Computed values

Crystal; Symmetry; Case; Method; Remark; Defect formation energy [eV]
CuCo₂Te₄; I4₁/amd, no. 141; neutral point defect Cu_Co, 28-atom simulation cell, with respect to the elemental phases; HSE; doubtful: it includes the strain energy of another functional's geometry; 1.17